Q: What does DFT-r2SCAN give for monoclinic Cu6 S1 Se3 Tl2 (space group Cm, no. 8) (remark: doubtful: the cell and its end members may not have kept one structure)?
A: The energy of mixing ΔE_mix (reference states: TlCu3Se2 and TlCu3S2, both in space group C2/m) is 5.466 meV per atom.